Calculated properties

We ran GGA-PBEsol on MoNb2Ta (No. 71) and found that its intrinsic resistivity at 300 K is 12 μΩ cm. We ran GGA-PBEsol on CuLaAg (No. 129) (fixed MgLaCu cell) and found that its intrinsic resistivity at 300 K is 45 μΩ cm. We ran r²SCAN on GaMo2C MAX phase (No. 194) and found that its intrinsic resistivity at 300 K is 32 μΩ cm. We ran GGA-PBEsol on ScHf3Zr2 (P-62m) and found that its intrinsic resistivity at 300 K is 39 μΩ cm.